r2SCAN+rVV10//rev-vdW-DF2 gives COH adsorbed on Mo(321) (remark: the same calculation in rev-vdW-DF2 missed its lab check) a formation energy w.r.t. CH₄(g) + H₂O(g) + H₂(g) of 1.02 eV.
RPBE//rev-vdW-DF2 predicts that Ir(EtCp) adsorbed on Ir(211) (remark: the same calculation in rev-vdW-DF2 missed its lab check) has a formation energy E_f with respect to solid iridium and gaseous CH₄ and H₂ of 6.92 eV.
r2SCAN predicts that model 2 of the a-SiO₂/a-InGaZnO₄ interface with a nearby oxygen vacancy (1.7 Å from interface 1 in a-SiO₂, coordinated by 2 Si, EF at the a-InGaZnO₄ VBM, chemical potential referenced to O₂ molecules) (remark: one site in one model; includes a wider rearrangement of the stack; not converged with the cell's size; not checked against measurements) has a formation energy, charge state +2 of 3.15 eV.
HISS gives O vacancy near the amorphous Al₂O₃/amorphous InGa₃Zn₂O₈ interface (0.4 Å into the amorphous Al2O3 from interface 2, at a site bonded to 2 Al + 1 Ga + 1 In, Fermi level at the VBM of amorphous InGa3Zn2O8, against O2 molecules) (remark: one site in one model; includes a wider rearrangement of the stack; not converged with the cell's size; a lower structure may be missing; not checked against measurements) a formation energy, charge state +2 of -3.11 eV.
RPBE//rev-vdW-DF2 gives Ti(cyclo[CCHCHCHCHCH])(C6H6) adsorbed on Si-terminated TiSi(210) (axes b < c < a) (remark: the same calculation in rev-vdW-DF2 missed its lab check) a formation energy E_f with respect to solid titanium and gaseous CH₄ and H₂ of 15.11 eV.
rev-vdW-DF2 predicts that adsorbed SiH₂OH on Ru(101̄1) (remark: this method missed its lab check; some starts fell apart, so it may be short-lived) has a formation energy w.r.t. H₂O(g) + SiH₄(g) + H₂(g) of -3.39 eV.
r2SCAN+rVV10//rev-vdW-DF2 gives CH₃CH(CH)O on (131)-oriented C54 TiSi₂ with a mixed Si/Ti terminating layer (crystal axes chosen so that a < b < c) (remark: the same calculation in rev-vdW-DF2 missed its lab check) a formation energy w.r.t. CH₄(g) + H₂O(g) + H₂(g) of 1.48 eV.
optB88-vdW//rev-vdW-DF2 gives adsorbed CF₃C(O)₂CHC(O)CF₂O on Cu(111) (remark: the same calculation in rev-vdW-DF2 missed its lab check) an energy of formation from H₂O(g), CH₄(g), HF(g) and H₂(g) of 9.78 eV.
r2SCAN+rVV10//rev-vdW-DF2 predicts that Ru(tmm) adsorbed on Al-terminated RuAl(100) precovered with 1.9 tmm per nm² (1.07 nm² cell, tmm: trimethylenemethane) (remark: the same calculation in rev-vdW-DF2 missed its lab check on clean surfaces) has a formation energy E_f with respect to solid ruthenium and gaseous CH₄ and H₂ of 4.45 eV and an adsorption energy relative to that on the clean surface (positive = destabilized) of -0.08 eV.
HISS predicts that a peroxide O-O bond arising from self-trapping of holes (net charge +2) in InGaZnO₄ glass cooled at 3 K ps⁻¹ (localized within a few Å of an O site at the valence band maximum, originally coordinated by one Ga (1.82 Å) and two Zn (1.89, 1.90 Å), Fermi level at the CBM, referenced to the defect-free film) (remark: a learned potential made the glass; not checked against measurements, and a related check on crystals missed; one site in one model) has a formation energy of the defect in the +2 charge state of 4.23 eV.
HISS gives N_O in amorphous Ga-Zn oxide (Ga:Zn = 1:2) (O site, original bond lengths 1.89 Å (Ga) and 1.96, 2.01, 2.02 Å (Zn), Fermi energy at the CBM, relative to ½N₂ and ½O₂) (remark: a learned potential made the glass; not checked against measurements, and a related check on crystals missed; a single hole may be bound too weakly; one site in one model) a formation energy of the defect in the 0 charge state of 4.80 eV.
HISS predicts that Cl on O's site in amorphous In-Ga-Zn oxide (In:Ga:Zn = 2:2:1) (at an O site originally bonded to Ga at 1.93 Å, In at 2.09 Å, Zn at 2.15 Å, In at 2.15 Å, Fermi level at the conduction band minimum, against ½Cl2 and ½O2) (remark: a learned potential made the glass; not checked against measurements; one site in one model) has a formation energy of the defect in the +1 charge state of 3.07 eV.
optB88-vdW//rev-vdW-DF2 predicts that atomic C adsorbed on Si-terminated CoSi2(111) precovered with 16.1 Si per nm² (1.12 nm² cell) (remark: the same calculation in rev-vdW-DF2 missed its lab check on clean surfaces; the surface itself rearranges) has a ΔE_form (ref. CH₄(g) and H₂(g)) of 2.72 eV and an adsorption energy relative to that on the clean surface (positive = destabilized) of -0.10 eV.
RPBE//rev-vdW-DF2 gives SiH₂N(CH₃)₂ adsorbed on the Ni/Si termination of NiSi(111) (remark: the same calculation in rev-vdW-DF2 missed its lab check) an energy of formation from CH₄(g), NH₃(g), SiH₄(g) and H₂(g) of 1.43 eV.
HSE06 gives O_i defect in amorphous In-Ga-Zn oxide, cation ratio In:Ga:Zn = 10:1:1 (site geometry at q = 0: peroxide, O(1)–In 2.18, 2.26 Å, O(2)–In 2.16, 2.22 Å, EF = EC, ½O₂ reference) (remark: a learned potential made the glass; not checked against measurements, and a related check on crystals missed; one site in one model) a formation energy of the defect in the 0 charge state of 1.09 eV and a formation energy of the defect in the -2 charge state of 0.11 eV.
r2SCAN+rVV10//rev-vdW-DF2 gives Mo(NH₃)Cl₃ on β-Mo₂N(001) with both Mo and N atoms in the terminating layer (remark: the same calculation in rev-vdW-DF2 missed its lab check; some starts fell apart, so it may be short-lived) a formation energy w.r.t. Mo(s) + HCl(g) + NH₃(g) + H₂(g) of -6.19 eV.
HSE06 (relaxed in HSE06) gives O_i defect in amorphous In-Ga-Zn oxide, cation ratio In:Ga:Zn = 3:2:1 (at a site where it rests at charge 0 as a peroxide ion, with O bonded to Ga at 1.94 Å, Ga at 2.00 Å, and O bonded to Zn at 1.97 Å, Zn at 2.35 Å, Fermi level at the conduction band minimum, against ½O2) (remark: a learned potential made the glass; not checked against measurements, and a related check on crystals missed; one site in one model) a formation energy of the defect in the 0 charge state of 1.17 eV, a formation energy of the defect in the -1 charge state of 0.45 eV and a formation energy of the defect in the -2 charge state of -0.60 eV.
HISS predicts that O vacancy near the amorphous Al₂O₃/amorphous InGaZn₄O₇ interface (distance to interface 1 = 0.1 Å, in a-Al₂O₃, neighbors 2 × Al, 2 × Zn, EF − E_VBM(a-InGaZn₄O₇) = 0, μ from the O₂ molecule) (remark: one site in one model; not checked against measurements) has a formation energy, charge state +1 of 2.56 eV.
HISS gives interstitial H near the interfaces of the Si(001)/SiO₂/HfO₂ stack (1.6 Å into the amorphous SiO2 from interface 1, the upper (001) face of Si against SiO2, bonded to 1 Si at charge +1, bonded to 1 Si at charge -1, Fermi level at the VBM of Si, against H2 molecules) (remark: one site in one model; probably a metastable form; not checked against measurements) a formation energy, charge state 0 of 2.40 eV.
HSE06 predicts that interstitial H near the interface of Al2O3 on GaN(0001) (3.5 Å into the GaN from interface 2, the N face, (000-1), of GaN against Al2O3, bonded to 1 N at charge +1, bonded to 3 Ga at charge -1, Fermi level at the VBM of GaN, against H2 molecules) (remark: one site in one model; its depth differs with its charge; not checked against measurements) has a formation energy, charge state +1 of -1.34 eV and a formation energy, charge state -1 of 4.68 eV.
optB88-vdW//rev-vdW-DF2 predicts that MoCp2 adsorbed on Si-terminated tetragonal MoSi2(112) (remark: the same calculation in rev-vdW-DF2 missed its lab check) has a formation energy E_f with respect to solid molybdenum and gaseous CH₄ and H₂ of 10.13 eV.
r2SCAN+rVV10//rev-vdW-DF2 predicts that surface-bound SiBr₂CH₃ on silicon-terminated tetragonal WSi₂(112) (remark: the same calculation in rev-vdW-DF2 missed its lab check; some starts fell apart, so it may be short-lived) has an energy of formation from CH₄(g), SiH₄(g), HBr(g) and H₂(g) of -2.80 eV.
rev-vdW-DF2 gives CH₃CH₂CHC/θ-CuAl₂(001) (Al-terminated) (remark: this method missed its lab check) a ΔE_form (ref. CH₄(g) and H₂(g)) of 3.32 eV.
DD-PBE0 gives a substitutional chlorine impurity (Cl_O) in amorphous In-Ga-Zn-O of composition In:Ga:Zn = 1:3:6 (O site, pre-defect bonds 1.82/1.83 Å to Ga and 1.98 Å to Zn, EF = EC, vs. ½Cl₂ and ½O₂) (remark: a learned potential made the glass; not checked against measurements; one site in one model) a formation energy of the defect in the +1 charge state of 3.53 eV.
HSE06 gives a substitutional fluorine impurity (F_O) in amorphous In-Ga-Zn-O of composition In:Ga:Zn = 4:1:1 (site: O, original bonds: In 2.13/2.18/2.26/2.32 Å, Fermi level: CBM, reference states: ½F₂ and ½O₂) (remark: a learned potential made the glass; not checked against measurements; one site in one model; may include the glass's own relaxation) a formation energy of the defect in the +1 charge state of -1.11 eV.
optB88-vdW//rev-vdW-DF2 gives adsorbed CHCHO on Co(0001) (remark: the same calculation in rev-vdW-DF2 missed its lab check) a formation energy w.r.t. CH₄(g) + H₂O(g) + H₂(g) of 2.26 eV.
rev-vdW-DF2 predicts that adsorbed CCH₂CH₂CH(O)CHC on W(110) (remark: this method missed its lab check) has a formation energy w.r.t. CH₄(g) + H₂O(g) + H₂(g) of 2.98 eV.
RPBE//rev-vdW-DF2 gives SiHCH₂CHCH₂ adsorption on Ni-terminated δ-Ni₂Si(100), axes ordered b < a < c (remark: the same calculation in rev-vdW-DF2 missed its lab check) a formation energy w.r.t. CH₄(g) + SiH₄(g) + H₂(g) of 2.30 eV.
r2SCAN gives interstitial F in amorphous In-Ga-Zn oxide (In:Ga:Zn = 1:1:2) (at a site where it rests at charge -1 as a fluoride ion, with F bonded to Zn at 2.05 Å, In at 2.12 Å, Fermi level at the conduction band minimum, against ½F2) (remark: a learned potential made the glass; not checked against measurements; one site in one model) a formation energy of the defect in the -1 charge state of -3.18 eV.
HSE06 gives F_i defect in amorphous In-Ga-Zn oxide, cation ratio In:Ga:Zn = 1:4:1 (fluoride site at q = -1, bond lengths F–Ga 2.02 Å and F–In 2.11 Å, EF at the CBM, referenced to ½F₂) (remark: a learned potential made the glass; not checked against measurements; one site in one model) a formation energy of the defect in the -1 charge state of -3.49 eV.
DD-PBE0 gives interstitial Cl in amorphous In-Ga-Zn oxide (In:Ga:Zn = 2:3:1) (at a site where it rests at charge -1 as a chloride ion, with Cl bonded to In at 2.56 Å, In at 2.74 Å, Fermi level at the conduction band minimum, against ½Cl2) (remark: a learned potential made the glass; not checked against measurements; one site in one model; includes a lasting rearrangement of the glass) a formation energy of the defect in the -1 charge state of -0.99 eV.
r2SCAN gives a substitutional fluorine impurity (F_O) in amorphous In-Ga-Zn-O of composition In:Ga:Zn = 2:1:1 (in place of an O atom that was bonded to Zn at 1.99 and 2.02 Å and In at 2.15 and 2.17 Å, Fermi level at the bottom of the conduction band, with 1/2 F₂ and 1/2 O₂ as references) (remark: a learned potential made the glass; not checked against measurements; one site in one model; in a larger cell the conduction band may take its electrons; includes a lasting rearrangement of the glass) a formation energy of the defect in the -1 charge state of -0.12 eV.